[PBEsol] Au2CuSn (No. 99), (110) surface, thickness t = 10.1 Å: surface energy = 0.67 J/m^2
[PBE0] wurtzite ZnO (P63mc), N substituting for O, 12.5% N: theoretical largest energy gap near the Fermi level = 1.520 eV, theoretical highest occupied to lowest unoccupied eigenvalue gap = 0.000 eV, net μ_spin per cell = 0.998 μ_B, largest single-site spin moment (m_max) = 0.432 μ_B; vs lab value: undoped ZnO (wurtzite, P63mc): band gap 3.37 eV